{"formula": "AlB3P2Bi2", "sg": "#35", "xc": "r2SCAN-L", "density of states within about 0.2 eV of the Fermi level [states/eV per atom]": 0.322}
{"formula": "InGaSb", "sg": "#194", "xc": "HSE", "volume [Å³/atom]": 24.3}